Simulation summary

1. Cl2 adsorbed on bare GaAs(110), coverage 0.74 per nm², intact: r2SCAN+rVV10 (remark: at best metastable, as a reacted form is lower in r2SCAN+rVV10) shortest bond from adsorbate Cl to surface Ga 2.35 Å, largest change in chlorine-chlorine bond length on adsorption 0.292 Å
2. trimethylchlorosilane (TMCS) on a bare (110)-oriented GaSb substrate, molecular adsorption, coverage 0.63 nm⁻²: r2SCAN+rVV10 shortest bond from adsorbate Cl to surface Ga 2.72 Å, largest Δd(Si-Cl) on adsorption 0.048 Å